Relaxed structures from a DFT study of an ordered monolayer of the amine C10H6F17N (R-NH2 → RNH2*, R = 1H,1H,2H,2H-perfluorodecyl) on bare TiN(100)

They can include metastable forms, forms that only their symmetry keeps from distorting, and reference structures, such as a clean host or a free molecule. Many lattices were held, and may come from another functional. Learned potentials proposed many of the starting structures, and made any amorphous part.

A slab (20 C, 34 F, 12 H, 26 N and 24 Ti atoms), relaxed in rev-vdW-DF2 with the first 24 atoms held:
116
Lattice="4.9708 -3.3138 0 4.9708 7.4561 0 0 0 42" pbc="T T F"
N 2.485 -1.657 1
Ti 4.556 -1.243 1
N 0 0 1
Ti 2.071 0.414 1
N 4.142 0.828 1
Ti 6.213 1.243 1
N 1.657 2.485 1
Ti 3.728 2.9 1
N 5.799 3.314 1
Ti 7.87 3.728 1
N 3.314 4.971 1
Ti 5.385 5.385 1
Ti 2.485 -1.657 3.112
N 4.556 -1.243 3.112
Ti 0 0 3.112
N 2.071 0.414 3.112
Ti 4.142 0.828 3.112
N 6.213 1.243 3.112
Ti 1.657 2.485 3.112
N 3.728 2.9 3.112
Ti 5.799 3.314 3.112
N 7.87 3.728 3.112
Ti 3.314 4.971 3.112
N 5.385 5.385 3.112
N 2.487 -1.654 5.239
Ti 4.569 -1.237 5.228
N 6.629 -0.824 5.24
Ti 2.07 0.43 5.231
N 4.142 0.831 5.241
N 5.796 3.309 5.235
Ti 7.856 3.72 5.227
N 3.313 4.968 5.247
Ti 5.385 5.368 5.229
N 4.968 7.453 5.245
Ti 6.212 1.243 5.251
Ti 3.726 2.899 5.251
Ti 2.488 -1.655 7.224
Ti 4.137 0.83 7.228
Ti 3.318 4.971 7.237
Ti 4.968 7.452 7.231
Ti 6.604 -0.839 7.321
Ti 5.818 3.325 7.315
N 4.543 -1.246 7.389
N 2.07 0.402 7.405
N 6.212 1.241 7.405
N 3.725 2.899 7.409
N 7.882 3.733 7.394
N 5.384 5.394 7.388
N 1.654 2.419 9.642
N 5.818 3.331 9.615
H 2.043 1.489 9.847
H 4.811 3.285 9.798
H 6.252 5.374 9.763
H 6.234 2.435 9.894
H 2.38 3.111 9.863
H 4.896 0.23 10.015
H 4.735 -1.51 10.3
H 7.535 4.277 10.327
C 6.448 4.449 10.336
C 5.411 -0.651 10.437
F 3.761 5.001 10.907
F 4.911 6.753 11.638
C 5.967 4.616 11.785
C 5.746 -0.421 11.916
C 4.695 5.412 11.89
H 6.364 0.486 12.02
F 3.644 0.671 12.331
H 1.369 2.05 12.306
H 5.801 3.633 12.251
H 6.724 5.139 12.389
C 4.542 -0.274 12.82
F 3.847 -1.466 12.893
F 7.731 2.701 13.099
C 3.909 5.274 13.225
F 3.561 3.948 13.344
F 5.432 1.467 14.123
C 4.967 0.181 14.255
F 5.041 7.011 14.378
C 4.632 5.715 14.537
F 6.007 -0.622 14.645
F 5.738 4.919 14.692
F 3.008 1.154 15.178
F 3.272 -1.037 15.429
C 3.919 0.165 15.412
F 7.59 3.026 15.671
C 3.751 5.589 15.834
F 3.41 4.273 15.959
F 5.534 1.349 16.741
C 4.573 0.384 16.831
F 9.749 4.066 16.984
F 5.158 -0.786 17.218
C 4.437 6.071 17.155
F 5.567 5.327 17.358
F 2.382 0.153 17.755
F 3.324 2.163 17.788
C 3.553 0.827 17.934
F 7.512 3.59 18.342
C 8.51 2.661 18.442
F 7.95 1.42 18.51
C 4.059 0.549 19.395
F 5.404 0.767 19.456
F 3.814 -0.762 19.69
F 5.075 7.348 19.661
C 4.314 6.221 19.78
F 5.135 5.159 20.019
F 2.064 1.651 20.161
C 3.377 1.456 20.477
F 4.011 2.662 20.488
C 8.379 3.094 21.043
F 7.681 4.247 20.975
F 7.514 2.063 21.175
C 3.433 0.874 21.926
F 2.604 -0.184 22.056
F 9.174 3.137 22.137
F 4.695 0.49 22.23
F 3.046 1.832 22.797

A slab (20 C, 34 F, 12 H, 26 N and 24 Ti atoms), relaxed in rev-vdW-DF2 with the first 24 atoms held:
116
Lattice="4.9708 -3.3138 0 4.9708 7.4561 0 0 0 42" pbc="T T F"
N 2.485 -1.657 1
Ti 4.556 -1.243 1
N 0 0 1
Ti 2.071 0.414 1
N 4.142 0.828 1
Ti 6.213 1.243 1
N 1.657 2.485 1
Ti 3.728 2.9 1
N 5.799 3.314 1
Ti 7.87 3.728 1
N 3.314 4.971 1
Ti 5.385 5.385 1
Ti 2.485 -1.657 3.112
N 4.556 -1.243 3.112
Ti 0 0 3.112
N 2.071 0.414 3.112
Ti 4.142 0.828 3.112
N 6.213 1.243 3.112
Ti 1.657 2.485 3.112
N 3.728 2.9 3.112
Ti 5.799 3.314 3.112
N 7.87 3.728 3.112
Ti 3.314 4.971 3.112
N 5.385 5.385 3.112
N 2.489 -1.654 5.246
Ti 4.571 -1.236 5.227
Ti 2.074 0.429 5.225
N 4.144 0.831 5.249
N 1.66 2.49 5.238
N 5.798 3.31 5.242
Ti 7.856 3.72 5.23
N 3.313 4.969 5.244
Ti 5.385 5.369 5.231
N 4.969 7.453 5.235
Ti 6.214 1.244 5.251
Ti 3.73 2.901 5.251
Ti 2.488 -1.653 7.232
Ti 4.136 0.834 7.237
Ti 3.316 4.966 7.231
Ti 4.976 7.451 7.22
Ti 1.656 2.462 7.318
Ti 5.803 3.341 7.33
N 4.546 -1.246 7.375
N 2.071 0.404 7.388
N 6.212 1.242 7.405
N 3.729 2.901 7.415
N 7.887 3.732 7.389
N 5.387 5.396 7.402
H 5.044 -2.501 9.616
N 6.357 -0.872 9.612
N 6.079 3.235 9.638
H 5.662 -0.117 9.678
H 7.106 3.238 9.673
H 5.762 2.273 9.785
H 2.24 2.763 10.08
H 1.691 0.49 10.297
C 0.874 1.225 10.257
H 4.512 4.464 10.321
C 5.521 4.152 10.643
H 6.136 5.064 10.644
F 4.141 1.818 11.142
C 5.269 -1.805 11.649
H 4.359 -1.184 11.571
F 8.877 3.673 11.79
C 5.473 3.575 12.074
H 6 -1.245 12.251
C 4.276 2.677 12.259
H 6.392 3.008 12.292
F 3.104 3.42 12.272
C 4.92 -3.057 12.417
F 1.039 -0.591 12.481
H 5.4 4.382 12.821
F 3.22 0.81 13.233
F 5.429 0.995 13.448
C 4.243 1.691 13.47
F 3.23 -2.082 13.731
C 4.433 -2.731 13.863
F 5.34 -1.863 14.418
F 8.094 2.844 14.519
F 5.32 6.026 14.821
C 4.048 2.289 14.903
F 2.895 3.023 14.91
C 9.213 3.55 14.875
F 5.108 3.123 15.143
F 2.97 0.332 15.719
C 3.963 1.209 16.049
F 5.158 0.545 16.09
C 9.073 4.053 16.358
F 8.265 5.15 16.38
F 0.374 0.261 16.8
F 3.992 5.077 17.008
F 7.125 2.986 17.195
C 8.479 2.993 17.341
C 3.652 1.755 17.49
F 2.437 2.381 17.462
F 4.618 2.657 17.823
F 2.722 -0.313 18.265
C 3.617 0.656 18.615
F 4.862 0.099 18.712
C 8.843 3.28 18.844
F 8.838 4.629 19.053
F 5.129 6.115 19.076
F 7.546 1.364 19.458
C 7.853 2.632 19.867
F 6.713 3.377 19.905
C 3.205 1.186 20.03
F 1.913 1.624 19.98
F 4.018 2.224 20.382
F 2.492 -0.931 20.933
C 3.286 0.133 21.186
C 8.408 2.54 21.327
F 4.553 -0.296 21.371
F 4.434 4.949 21.413
F 8.871 3.746 21.731
F 7.405 2.158 22.148
F 2.86 0.726 22.325

A slab (20 C, 34 F, 12 H, 26 N and 24 Ti atoms), relaxed in rev-vdW-DF2 with the first 24 atoms held:
116
Lattice="4.9708 -3.3138 0 4.9708 7.4561 0 0 0 42" pbc="T T F"
N 2.485 -1.657 1
Ti 4.556 -1.243 1
N 0 0 1
Ti 2.071 0.414 1
N 4.142 0.828 1
Ti 6.213 1.243 1
N 1.657 2.485 1
Ti 3.728 2.9 1
N 5.799 3.314 1
Ti 7.87 3.728 1
N 3.314 4.971 1
Ti 5.385 5.385 1
Ti 2.485 -1.657 3.112
N 4.556 -1.243 3.112
Ti 0 0 3.112
N 2.071 0.414 3.112
Ti 4.142 0.828 3.112
N 6.213 1.243 3.112
Ti 1.657 2.485 3.112
N 3.728 2.9 3.112
Ti 5.799 3.314 3.112
N 7.87 3.728 3.112
Ti 3.314 4.971 3.112
N 5.385 5.385 3.112
N 2.486 -1.655 5.247
N 0.002 0.004 5.241
Ti 2.069 0.412 5.249
N 4.139 0.823 5.242
Ti 6.2 1.235 5.226
N 1.656 2.483 5.246
Ti 3.728 2.882 5.228
N 5.801 3.317 5.236
Ti 7.885 3.734 5.231
N 3.313 4.967 5.243
Ti 5.386 5.403 5.232
Ti 4.555 -1.244 5.25
Ti 6.624 -0.827 7.233
Ti 5.802 3.31 7.223
Ti 3.315 4.969 7.227
Ti 7.458 5.795 7.235
Ti 4.961 -3.308 7.326
Ti 4.15 0.828 7.323
N 4.557 -1.243 7.41
N 2.07 0.415 7.415
N 6.222 1.245 7.374
N 3.726 2.908 7.387
N 7.859 3.72 7.401
N 5.385 5.374 7.394
H 5.132 2.864 9.564
N 4.943 7.234 9.638
N 4.136 1.059 9.673
H 5.665 6.51 9.734
H 3.21 1.481 9.813
H 9.012 3.463 9.821
H 6.162 1.466 9.944
H 4.146 0.149 10.143
H 5.928 -1.756 10.165
C 5.195 1.943 10.168
C 5.157 -2.431 10.582
H 4.216 -1.861 10.637
F 6.414 4.247 11
C 5.117 2.35 11.647
H 1.522 -0.202 11.918
F 7.485 2.533 11.913
H 4.188 2.906 11.854
C 0.586 0.379 11.975
C 6.292 3.244 11.97
H 5.147 1.476 12.317
H 4.776 7.158 12.357
F 1.893 2.262 12.686
C 5.758 -1.838 12.998
F 4.672 -0.98 13.021
C 6.277 4.04 13.308
F 5.146 4.824 13.302
F 7.372 4.863 13.292
F 2.048 0.015 14.353
C 1.002 0.897 14.43
F 5.176 2.401 14.603
F 7.401 2.416 14.628
C 6.285 3.205 14.625
F 4.835 -3.113 14.753
F 5.527 -0.294 15.461
F 2.632 2.245 15.525
C 1.313 1.894 15.597
C 6.256 4.064 15.943
F 7.253 4.989 15.876
F 5.051 4.706 16.001
F 1.337 -0.06 16.984
C 1.018 1.266 17.012
F 7.711 2.708 17.247
F 4.652 -1.919 17.257
F 5.537 2.22 17.261
C 6.451 3.234 17.261
F 6.867 -0.048 17.985
F 3.076 1.397 18.203
C 1.816 1.92 18.192
F 7.07 5.166 18.53
C 6.266 4.063 18.584
F 4.963 4.466 18.66
C 1.15 1.672 19.591
F 5.042 -0.813 19.709
F 0.721 0.375 19.654
F 7.906 2.862 19.859
C 6.609 3.284 19.9
F 5.788 2.197 19.995
F 2.835 3.066 20.564
C 2.115 1.927 20.796
F 2.974 0.875 20.901
C 6.452 4.116 21.219
F 7.324 5.148 21.243
F 5.199 4.598 21.356
C 6.366 -1.217 22.174
F 5.71 -0.04 22.236
F 6.72 3.3 22.265
F 5.485 -2.225 22.373
F 2.322 2.067 23.157

A slab (20 C, 34 F, 12 H, 30 N and 28 Ti atoms), relaxed in rev-vdW-DF2 with the first 28 atoms held:
124
Lattice="-5.7992 7.4561 0 -5.7992 -3.3138 0 0 0 42" pbc="T T F"
Ti -6.214 -1.243 1
N -4.142 -0.829 1
Ti -2.071 -0.414 1
N 0 0 1
N -6.628 0.828 1
Ti -4.557 1.243 1
N -2.485 1.657 1
N -9.113 2.485 1
Ti -7.042 2.9 1
N -4.971 3.314 1
Ti -2.9 3.728 1
Ti -9.527 4.556 1
N -7.456 4.971 1
Ti -5.385 5.385 1
N -6.214 -1.243 3.112
Ti -4.142 -0.829 3.112
N -2.071 -0.414 3.112
Ti 0 0 3.112
Ti -6.628 0.828 3.112
N -4.557 1.243 3.112
Ti -2.485 1.657 3.112
Ti -9.113 2.485 3.112
N -7.042 2.9 3.112
Ti -4.971 3.314 3.112
N -2.9 3.728 3.112
N -9.527 4.557 3.112
Ti -7.456 4.971 3.112
N -5.385 5.385 3.112
Ti -6.209 -1.256 5.224
N -4.136 -0.826 5.241
Ti -2.049 -0.412 5.231
N -6.633 0.825 5.239
Ti -4.559 1.256 5.224
N -2.485 1.657 5.239
N -9.107 2.487 5.248
Ti -7.022 2.906 5.228
N -4.973 3.317 5.236
Ti -2.925 3.726 5.235
Ti -9.551 4.548 5.233
N -7.462 4.97 5.244
Ti -5.384 5.386 5.24
N -5.799 7.452 5.238
Ti -4.142 -0.821 7.228
Ti -6.632 0.82 7.22
Ti -2.485 1.652 7.225
Ti -9.115 2.481 7.241
Ti -7.463 4.973 7.228
Ti -5.784 -3.302 7.322
Ti -4.959 3.312 7.319
N -6.216 -1.232 7.395
N -2.082 -0.414 7.401
N -8.689 0.413 7.408
N -4.556 1.232 7.399
N -7.06 2.894 7.386
N -9.514 4.562 7.41
N -5.388 5.385 7.401
H -6.223 2.829 9.514
N -0.058 0.012 9.639
N -5.282 3.235 9.606
H -5.369 -1.259 9.79
H -1.065 -0.144 9.756
H -2.496 3.148 9.899
H -5.39 6.609 9.942
H -4.307 1.45 10.024
H -5.421 4.184 9.967
H -9.116 4.733 10.312
C -5.413 -2.145 10.449
F -9.282 2.034 10.424
C -4.464 2.421 10.517
C -3.104 3.036 10.817
F -2.973 -0.305 10.909
C -9.849 5.027 11.085
H -6.14 -1.926 11.247
C -9.032 1.093 11.436
H -4.969 2.239 11.476
H -2.57 2.376 11.516
C -3.512 -1.218 11.816
F -6.692 0.872 11.754
H -9.943 4.197 11.802
F -7.542 2.914 11.883
C -7.764 1.604 12.208
F -7.072 5.556 12.179
F -4.325 4.497 12.281
F -4.522 -0.555 12.477
C -8.199 5.929 12.868
F -1.784 0.781 13.158
F -8.625 4.875 13.63
C -7.792 1.47 13.768
C -2.046 -0.369 13.868
F -7.982 0.141 14.046
F -5.513 6.624 13.99
F -6.205 3.235 14.053
F -5.455 1.152 14.17
F -8.835 2.187 14.273
C -6.492 1.976 14.496
F -3.129 -0.165 14.661
C -6.609 6.809 14.785
F -5.555 -1.849 15.153
F -6.857 5.662 15.483
C -0.454 0.494 15.816
C -6.599 2.026 16.06
F -4.513 3.209 16.115
F -1.586 1.052 16.326
F -7.426 3.053 16.414
F -7.136 0.849 16.496
F -10.278 3.197 16.531
F -4.511 1.073 16.72
C -5.217 2.239 16.776
F -3.592 -1.802 17.038
C -11.191 4.091 17.015
C -4.618 -2.264 17.808
F -6.229 6.763 17.882
F -5.475 -1.237 18.086
C -5.346 2.668 18.276
F -5.702 3.983 18.329
F -2.994 3.095 18.482
F -6.316 1.918 18.879
F -9.087 3.573 18.988
C -4.033 2.501 19.111
C -9.803 4.708 19.164
F -3.741 1.197 19.308
F -3.18 -1.784 19.633
F -10.768 4.482 20.08
F -4.207 3.089 20.316

A slab (20 C, 34 F, 12 H, 30 N and 28 Ti atoms), relaxed in rev-vdW-DF2 with the first 28 atoms held:
124
Lattice="-5.7992 7.4561 0 -5.7992 -3.3138 0 0 0 42" pbc="T T F"
Ti -6.214 -1.243 1
N -4.142 -0.829 1
Ti -2.071 -0.414 1
N 0 0 1
N -6.628 0.828 1
Ti -4.557 1.243 1
N -2.485 1.657 1
N -9.113 2.485 1
Ti -7.042 2.9 1
N -4.971 3.314 1
Ti -2.9 3.728 1
Ti -9.527 4.556 1
N -7.456 4.971 1
Ti -5.385 5.385 1
N -6.214 -1.243 3.112
Ti -4.142 -0.829 3.112
N -2.071 -0.414 3.112
Ti 0 0 3.112
Ti -6.628 0.828 3.112
N -4.557 1.243 3.112
Ti -2.485 1.657 3.112
Ti -9.113 2.485 3.112
N -7.042 2.9 3.112
Ti -4.971 3.314 3.112
N -2.9 3.728 3.112
N -9.527 4.557 3.112
Ti -7.456 4.971 3.112
N -5.385 5.385 3.112
Ti -6.237 -1.243 5.232
N -4.148 -0.832 5.245
Ti -2.075 -0.401 5.222
N 0 0 5.235
Ti -8.697 0.415 5.241
N -6.622 0.829 5.248
Ti -4.536 1.249 5.23
N -2.487 1.661 5.233
N -9.113 2.482 5.238
Ti -7.065 2.891 5.234
N -4.976 3.313 5.243
Ti -9.525 4.543 5.225
N -7.451 4.974 5.244
Ti -5.363 5.387 5.233
Ti -5.799 -3.312 7.221
Ti -4.149 -0.834 7.231
Ti -6.626 0.825 7.243
Ti -4.973 3.314 7.226
Ti -7.461 4.98 7.229
Ti -2.484 1.647 7.314
Ti -9.094 2.496 7.324
N -6.206 -1.244 7.397
N -2.071 -0.425 7.386
N -4.57 1.239 7.399
N -7.029 2.905 7.404
N -2.901 3.728 7.402
N -9.531 4.567 7.402
N -5.398 5.385 7.404
N -2.555 1.559 9.613
N -9.285 2.483 9.634
H -10.31 2.568 9.654
H -3.463 1.126 9.818
H -6.637 3.367 9.836
H -6.321 -1.969 9.947
H -1.447 -0.176 9.919
H -2.603 2.535 9.922
H -9.085 1.529 9.951
H -8.85 4.473 10.098
C -1.453 0.864 10.286
F -6.691 1.002 10.364
C -8.693 3.48 10.552
C -7.196 3.292 10.787
C -6.866 1.945 11.393
H -9.202 3.47 11.526
H -6.849 4.092 11.46
F -4.598 2.62 11.648
C -1.536 0.895 11.821
F -4.997 -2.102 11.9
F -5.752 6.576 12.079
H -2.346 0.251 12.202
F -7.907 1.435 12.157
H -1.726 1.923 12.174
F -5.151 0.558 12.274
C -5.573 1.859 12.266
C -6.025 -2.868 12.42
C -5.7 2.337 13.755
F -6.211 3.611 13.754
F -9.338 4.673 13.87
C -5.952 -2.776 13.969
F -3.565 3.353 14.059
F -6.218 -1.473 14.315
F -3.711 1.15 14.328
F -6.575 1.509 14.391
F -1.141 -0.259 14.482
C -4.342 2.345 14.555
C -10.391 4.254 14.636
F -10.354 2.89 14.706
F -4.086 -1.279 15.939
C -4.477 2.531 16.111
F -8.022 3.873 16.088
C -10.202 4.854 16.071
F -5.095 3.729 16.338
F -8.13 0.221 16.423
F -2.487 1.323 16.629
F -5.251 1.523 16.604
F -5.578 -2.716 16.753
C -3.11 2.511 16.888
C -9.078 4.153 16.907
F -9.574 2.982 17.4
F -7.716 5.982 17.596
C -8.563 5.036 18.098
C -3.22 2.649 18.444
F -6.971 3.323 18.606
F -3.83 -1.794 18.679
F -3.787 3.852 18.746
F -6.778 0.176 18.752
F -4.008 1.648 18.937
F -1.304 1.342 19.093
C -7.654 -0.743 19.21
C -7.813 4.219 19.203
F -5.916 5.662 19.563
F -8.73 3.536 19.944
C -6.965 5.089 20.188
F -7.888 -0.5 20.52
F -7.735 6.059 20.735
F -6.497 4.293 21.174

A slab (20 C, 34 F, 12 H, 30 N and 28 Ti atoms), relaxed in rev-vdW-DF2 with the first 28 atoms held:
124
Lattice="-5.7992 7.4561 0 -5.7992 -3.3138 0 0 0 42" pbc="T T F"
Ti -6.214 -1.243 1
N -4.142 -0.829 1
Ti -2.071 -0.414 1
N 0 0 1
N -6.628 0.828 1
Ti -4.557 1.243 1
N -2.485 1.657 1
N -9.113 2.485 1
Ti -7.042 2.9 1
N -4.971 3.314 1
Ti -2.9 3.728 1
Ti -9.527 4.556 1
N -7.456 4.971 1
Ti -5.385 5.385 1
N -6.214 -1.243 3.112
Ti -4.142 -0.829 3.112
N -2.071 -0.414 3.112
Ti 0 0 3.112
Ti -6.628 0.828 3.112
N -4.557 1.243 3.112
Ti -2.485 1.657 3.112
Ti -9.113 2.485 3.112
N -7.042 2.9 3.112
Ti -4.971 3.314 3.112
N -2.9 3.728 3.112
N -9.527 4.557 3.112
Ti -7.456 4.971 3.112
N -5.385 5.385 3.112
Ti -6.191 -1.237 5.224
N -4.143 -0.825 5.237
Ti -2.093 -0.418 5.233
N -6.634 0.827 5.246
Ti -4.557 1.243 5.24
N -2.481 1.658 5.242
N -9.108 2.488 5.237
Ti -7.018 2.904 5.236
N -4.969 3.309 5.242
Ti -2.923 3.721 5.229
Ti -9.529 4.57 5.224
N -7.456 4.972 5.24
Ti -5.382 5.371 5.225
N -5.804 7.451 5.237
Ti -6.63 0.826 7.231
Ti -2.486 1.651 7.227
Ti -9.114 2.492 7.22
Ti -7.455 4.977 7.228
Ti -5.8 7.452 7.223
Ti -4.141 -0.841 7.322
Ti -4.971 3.311 7.331
N -6.225 -1.245 7.368
N -2.061 -0.413 7.411
N -8.683 0.417 7.394
N -4.557 1.241 7.413
N -7.052 2.897 7.401
N -9.525 4.545 7.395
N -5.384 5.397 7.396
H -6.173 -1.688 9.608
H -7.232 3.128 9.604
N -4.262 -0.887 9.666
H -3.687 3.375 9.739
N -4.693 3.564 9.656
H -4.792 4.586 9.719
H -4.503 0.093 9.854
H -3.329 -1.048 10.063
H -10.694 4.624 10.079
C -5.268 -1.806 10.224
H -5.344 1.83 10.635
C -6.901 3.327 10.643
C -5.432 2.922 10.757
H -7.023 4.407 10.84
F -9.159 2.904 11.171
F -7.73 1.206 11.34
F -2.163 1.339 11.337
C -7.852 2.575 11.533
C -5.621 -1.561 11.697
H -5.013 3.184 11.745
H -5.837 -0.493 11.865
F -0.874 -0.384 11.897
C -1.058 0.974 12.103
H -4.799 -1.849 12.372
C -7.716 2.853 13.065
F -7.499 4.197 13.229
F -6.615 2.18 13.531
F -3.592 4.533 13.538
C -1.441 1.206 13.593
F -3.829 1.273 13.629
F -2.868 -0.723 13.683
F -9.95 3.364 13.688
F -7.33 -0.752 13.775
C -8.958 2.456 13.93
C -2.767 0.567 14.126
F -6.215 -2.587 14.361
C -8.687 2.426 15.476
F -4.917 -0.574 15.662
C -2.826 0.56 15.702
F -7.977 1.299 15.768
F -7.94 3.52 15.811
F -5.118 4.914 15.761
F -4.927 1.612 16.06
F -2.082 -0.493 16.157
F -2.278 1.723 16.155
C -4.266 0.443 16.3
C -10.005 2.441 16.336
F -10.503 3.71 16.325
F -6.633 -0.166 17.842
C -4.276 0.153 17.85
C -9.787 2.001 17.825
F -3.754 3.97 17.855
F -3.982 -1.166 18.046
F -8.686 2.655 18.306
F -6.317 5.028 18.256
C -5.644 0.468 18.537
F -3.312 0.912 18.452
F -5.863 1.813 18.501
F -11.195 3.651 18.843
C -5.196 5.617 18.772
C -5.767 0.024 20.031
F -5.73 -1.319 20.151
C -5.026 5.112 20.245
F -4.92 3.768 20.302
F -6.956 0.466 20.505
F -4.775 0.562 20.774
F -9.73 2.349 20.814
F -6.117 5.489 20.949

A slab (10 C, 17 F, 6 H, 17 N and 16 Ti atoms), relaxed in rev-vdW-DF2 with the first 16 atoms held:
66
Lattice="5.7992 3.3138 0 -4.9708 3.3138 0 0 0 42" pbc="T T F"
N 0 0 1
N -2.485 1.657 1
Ti -0.414 2.071 1
N 1.657 2.485 1
Ti 3.728 2.9 1
Ti -2.9 3.728 1
N -0.828 4.142 1
Ti 1.243 4.556 1
Ti 0 0 3.112
Ti -2.485 1.657 3.112
N -0.414 2.071 3.112
Ti 1.657 2.485 3.112
N 3.728 2.9 3.112
N -2.9 3.728 3.112
Ti -0.828 4.142 3.112
N 1.243 4.557 3.112
N 0 0 5.235
N -2.484 1.657 5.235
Ti -0.428 2.065 5.235
N 1.655 2.48 5.25
Ti 3.726 2.92 5.232
Ti -2.897 3.708 5.231
N -0.825 4.147 5.248
Ti 1.262 4.562 5.234
Ti 1.659 2.483 7.24
Ti 5.796 3.314 7.228
Ti -0.824 4.147 7.237
Ti 3.309 4.965 7.322
N -0.401 2.073 7.409
N 3.73 2.888 7.407
N -2.898 3.738 7.385
N 1.233 4.557 7.398
N -2.439 1.717 9.632
H -3.722 3.359 9.668
H -1.523 2.151 9.79
H 3.412 4.067 9.982
H 1.369 5.148 10.249
C -3.527 2.465 10.284
F 2.738 1.576 10.889
C -3.295 2.905 11.733
F -0.937 3.351 11.827
C -2.194 3.938 11.898
H -4.229 3.358 12.105
H -3.059 2.055 12.391
F 4.126 3.16 12.685
F 1.528 2.166 13.17
C -2.321 4.693 13.257
C 3.837 2.284 13.711
F -0.042 4.811 13.925
F -2.522 3.745 14.229
F -0.576 1.435 14.648
F 2.58 4.06 14.673
C 3.532 3.133 15.004
C 4.757 3.896 15.612
F 0.761 6.306 15.918
F 3.031 2.301 15.962
F 0.163 3.198 16.46
F -2.422 2.227 16.691
C -1.356 1.404 16.917
C -0.166 2.286 17.425
F 0.909 1.482 17.668
F 4.116 3.832 17.905
F -1.446 3.983 18.554
C -0.44 3.1 18.733
F 0.685 3.785 19.045
F -0.749 2.283 19.763

A slab (10 C, 17 F, 6 H, 17 N and 16 Ti atoms), relaxed in rev-vdW-DF2 with the first 16 atoms held:
66
Lattice="4.9708 -3.3138 0 3.3138 4.9708 0 0 0 42" pbc="T T F"
N 2.485 -1.657 1
Ti 4.556 -1.243 1
N 0 0 1
Ti 2.071 0.414 1
N 4.142 0.828 1
Ti 6.213 1.243 1
N 1.657 2.485 1
Ti 3.728 2.9 1
Ti 2.485 -1.657 3.112
N 4.556 -1.243 3.112
Ti 0 0 3.112
N 2.071 0.414 3.112
Ti 4.142 0.828 3.112
N 6.213 1.243 3.112
Ti 1.657 2.485 3.112
N 3.728 2.9 3.112
N 2.485 -1.656 5.229
Ti 4.56 -1.259 5.25
N 0 -0.001 5.241
Ti 2.056 0.41 5.248
Ti 6.23 1.247 5.249
N 1.657 2.484 5.248
Ti 3.725 2.916 5.246
N 4.141 0.828 5.252
Ti 2.485 -1.646 7.225
Ti 1.656 2.477 7.247
Ti 4.148 0.827 7.251
Ti 8.272 1.659 7.337
N 4.553 -1.234 7.418
N 2.083 0.416 7.416
N 6.204 1.236 7.401
N 3.732 2.888 7.407
H 6.105 2.36 9.393
H 1.186 -0.038 9.695
N 3.476 4.836 9.669
H 3.26 3.863 9.913
H 4.925 -1.509 10.385
F 4.436 1.067 10.378
C 6.323 2.532 10.465
C 4.529 -2.503 10.632
H 2.641 -1.444 10.751
C 5.502 1.476 11.188
F 6.249 0.341 11.452
H 4.81 -2.729 11.677
F 2.678 1.007 12.346
F 4.277 3.184 12.272
C 4.864 1.965 12.524
C 3.772 1.047 13.174
F 4.278 -0.216 13.287
F 5.879 2.147 13.427
F 0.932 1.226 14.375
F 2.991 2.864 14.499
C 3.281 1.534 14.586
F 2.144 -0.54 14.948
C 1.999 0.805 15.118
F 4.288 1.348 15.491
F 7.965 1.482 16.378
F 4.493 -1.282 16.543
C 1.696 1.084 16.643
C 5.152 -2.382 16.999
F 2.075 2.355 16.962
F 2.421 0.215 17.402
C 4.84 -2.523 18.523
F 6.813 2.507 18.694
F 3.625 4.581 19.005
F 5.413 -1.516 19.221

A slab (10 C, 17 F, 6 H, 17 N and 16 Ti atoms), relaxed in rev-vdW-DF2 with the first 16 atoms held:
66
Lattice="4.9708 -3.3138 0 3.3138 4.9708 0 0 0 42" pbc="T T F"
N 2.485 -1.657 1
Ti 4.556 -1.243 1
N 0 0 1
Ti 2.071 0.414 1
N 4.142 0.828 1
Ti 6.213 1.243 1
N 1.657 2.485 1
Ti 3.728 2.9 1
Ti 2.485 -1.657 3.112
N 4.556 -1.243 3.112
Ti 0 0 3.112
N 2.071 0.414 3.112
Ti 4.142 0.828 3.112
N 6.213 1.243 3.112
Ti 1.657 2.485 3.112
N 3.728 2.9 3.112
N 4.97 -3.314 5.248
Ti 4.571 -1.239 5.245
N 6.627 -0.828 5.24
Ti 2.069 0.431 5.249
N 4.143 0.829 5.228
Ti 6.215 1.228 5.247
Ti 3.711 2.897 5.249
N 2.485 -1.657 5.251
Ti 2.482 -1.652 7.249
Ti 4.151 0.833 7.222
Ti 8.277 1.654 7.247
Ti 1.662 2.476 7.336
N 4.544 -1.244 7.405
N 2.068 0.403 7.405
N 6.21 1.255 7.415
N 3.737 2.9 7.418
H 3.173 0.8 9.372
N 6.422 -0.727 9.668
H 6.114 0.253 9.687
H 5.609 -1.307 9.902
F 2.77 -1.285 10.329
H 3.302 3.17 10.407
C 3.23 1.044 10.451
C 2.552 2.402 10.636
H 4.285 1.098 10.756
C 2.592 -0.155 11.127
F 1.223 0.01 11.282
H 2.224 2.552 11.681
F 4.551 -0.605 12.38
F 6.097 2.119 12.373
C 3.185 -0.491 12.528
C 2.695 -1.796 13.242
F 2.921 0.58 13.341
F 4.701 3.337 13.598
F 4.733 -2.682 14.096
C 3.537 -2.169 14.517
F 5.486 0.856 14.684
F 3.764 -1.045 15.25
C 6.155 1.758 15.456
F 2.715 3.266 15.63
F 5.261 2.42 16.244
C 7.156 0.966 16.372
F 4.849 -3.172 16.772
F 5.281 -0.177 17.324
F 2.438 1.448 17.589
C 6.491 0.362 17.656
C 2.356 2.555 18.357
F 6.3 1.36 18.563
F 3.604 3.001 18.627
F 1.748 2.226 19.518
